Simulation summary

r²SCAN predicts that AlAs:Be (F-43m, N_Be = 3.4×10²⁰ cm⁻³, 1.56% of Al sites) (host at its undoped r2SCAN lattice constants, with an ordered array of neutral impurities) (remark: not checked against measurements) has an average linear lattice strain if the cell were allowed to relax of -0.122 %, a doping-induced linear strain coefficient β (ε = βN) of -3.57 Å³ and a computed strain-only band gap change ΔE_g on doping of -0.006 eV.
r²SCAN gives AlSb:Zn (F-43m, N_Zn = 2.7×10²⁰ cm⁻³, 1.56% of Al sites) (ordered neutral dopants, lattice constants fixed at pristine r2SCAN+rVV10 values) (remark: not checked against measurements) an average linear lattice strain if the cell were allowed to relax of -0.030 %, a doping-induced linear strain coefficient β (ε = βN) of -1.11 Å³ and a computed strain-only band gap change ΔE_g on doping of -0.001 eV.
r²SCAN predicts that BAs (space group F-43m) doped with Sn to 1.1×10²¹ cm⁻³ (3.12% substitution of B) (host at its undoped r2SCAN lattice constants, with an ordered array of neutral impurities) (remark: not checked against measurements) has an average linear lattice strain if the cell were allowed to relax of 0.929 %, a doping-induced linear strain coefficient β (ε = βN) of 8.14 Å³ and a computed strain-only band gap change ΔE_g on doping of 0.029 eV.
r²SCAN predicts that the P-4m2 phase of Si3Ge with nitrogen substituted for 3.12% of its germanium atoms (3.8×10²⁰ dopants per cm³) (ordered alloy, periodic array of neutral dopants, at the undoped r2SCAN lattice, site symmetry m) (remark: not checked against measurements; another form is close in energy, and other methods may prefer it) has an average linear lattice strain if the cell were allowed to relax of -0.252 %, a relative change in lattice parameter c on relaxing the cell of -0.232 %, an in-plane lattice strain (⊥ c) on relaxing the cell of -0.261 %, a doping-induced linear strain coefficient β (ε = βN) of -6.68 Å³ and a computed strain-only band gap change ΔE_g on doping of -0.018 eV.
r²SCAN gives In2O3:Ce (Ia-3, [Ce] = 9.5×10²⁰ cm⁻³, 3.12% of In sites) (neutral dopants in a periodic supercell, site with 6 O neighbours, lattice fixed at the undoped host's r2SCAN values, site symmetry 2) (remark: not checked against measurements; another form is close in energy, and other methods may prefer it) an average linear lattice strain if the cell were allowed to relax of 0.363 %, a doping-induced linear strain coefficient β (ε = βN) of 3.80 Å³ and a computed strain-only band gap change ΔE_g on doping of -0.062 eV.
r²SCAN predicts that substitutionally Al-doped w-CdSe (P6₃mc), Al_Cd at 1.39% site fraction of the Cd sublattice, 2.4×10²⁰ cm⁻³ (ordered neutral dopants, lattice constants fixed at pristine r2SCAN+rVV10 values) (remark: not checked against measurements) has an average linear lattice strain if the cell were allowed to relax of -0.021 %, a relative change in lattice parameter c on relaxing the cell of 0.037 %, an in-plane lattice strain (⊥ c) on relaxing the cell of -0.050 %, a doping-induced linear strain coefficient β (ε = βN) of -0.87 Å³ and a computed strain-only band gap change ΔE_g on doping of 0.000 eV.
r²SCAN predicts that InAs:Ga (F-43m, N_Ga = 2.8×10²⁰ cm⁻³, 1.56% of In sites) (ordered neutral dopants, lattice constants fixed at pristine r2SCAN+rVV10 values) (remark: not checked against measurements) has an average linear lattice strain if the cell were allowed to relax of -0.108 %, a doping-induced linear strain coefficient β (ε = βN) of -3.89 Å³ and a computed strain-only band gap change ΔE_g on doping of 0.018 eV.